Simulation summary

Mg4Zn3O7 [I4/mmm] by SevenNet-0+D3(BJ) (machine-learned potential) => enthalpy of formation -2.24 eV/atom
intermetallic Ba2CuZn7 [P-4m2] by PET-MAD-S 1.6 (machine-learned potential) (remark: doubtful: it relaxed to a cell whose proportions differ from the given one's by over 8%) => enthalpy of formation -0.19 eV/atom
titanium molybdenum aluminum carbide TiMo2AlC2 [P63/mmc] by OFR2 (remark: doubtful: it includes the strain energy of another functional's geometry) => enthalpy of formation -0.56 eV/atom
intermetallic Mg2In3 [R-3m] by DFT (PBEsol) => enthalpy of formation -0.08 eV/atom
beryllium zinc sulfide BeZnS2 [Pmn21] by r2SCAN meta-GGA => enthalpy of formation -1.08 eV/atom
YIr2GaSi [P4/nmm] by DFT-LDA (remark: doubtful: it includes the strain energy of another functional's geometry) => enthalpy of formation -0.98 eV/atom
Cd3HgMg4S2Se6 [Cm] by DFT (PBEsol) => enthalpy of formation -0.86 eV/atom
Sn3S4Se2 [P3m1] by vdW-DF2 => enthalpy of formation -0.35 eV/atom
Sc3Mn2IrSn2Ge [Pm] by DFT (PBEsol) => enthalpy of formation -0.54 eV/atom
intermetallic Ba2Au2Sn [Immm] by r2SCAN+SOC (remark: doubtful: it includes the strain energy of another functional's geometry) => enthalpy of formation -0.79 eV/atom
intermetallic La3Au2Ag3 [P-62m] by r2SCAN meta-GGA => enthalpy of formation -0.54 eV/atom
Al4N2PAs [P3m1] by HSE06 hybrid DFT (remark: doubtful: it includes the strain energy of another functional's geometry) => enthalpy of formation -0.68 eV/atom
intermetallic Sr4Ir2CdIn3 [Cm] by optB88-vdW (remark: doubtful: it includes the strain energy of another functional's geometry) => enthalpy of formation -0.37 eV/atom
Mg3ZnTe4 [Cm] by r2SCAN meta-GGA (remark: doubtful: it includes the strain energy of another functional's geometry) => enthalpy of formation -0.92 eV/atom
titanium vanadium germanide TiV2Ge2 [P4/mbm] by DFT-LDA (remark: doubtful: it includes the strain energy of another functional's geometry) => enthalpy of formation -0.44 eV/atom
Mg4SiGeO8 [Pmc21] by r2SCAN meta-GGA => enthalpy of formation -2.86 eV/atom
barium iridium oxide BaIrO2 [Cmcm] by LAK (remark: doubtful: it includes the strain energy of another functional's geometry) => enthalpy of formation -1.83 eV/atom
intermetallic Ti5Ru3 [P4/mmm] by DFT-LDA (remark: doubtful: it includes the strain energy of another functional's geometry) => enthalpy of formation -0.60 eV/atom
In2GaNSb2 [P3m1] by r2SCAN meta-GGA => enthalpy of formation 0.11 eV/atom
barium palladium nitride Ba6PdN [C2/m] by PET-OMAD-S (machine-learned potential) => enthalpy of formation -0.27 eV/atom
calcium aluminum fluoride Ca2AlF8 [C2/m] by r2SCAN+D3(BJ)-ATM => enthalpy of formation -3.67 eV/atom
Au4GeSb3 [Pm-3m] by PET-OMat-S (machine-learned potential) => enthalpy of formation 0.00 eV/atom
Lu2Te3 [R-3] by PET-OMAD-S (machine-learned potential) => enthalpy of formation -1.11 eV/atom
intermetallic Rh5NiAl4 [P4/mmm] by r2SCAN+rVV10 (remark: doubtful: it includes the strain energy of another functional's geometry) => enthalpy of formation -0.92 eV/atom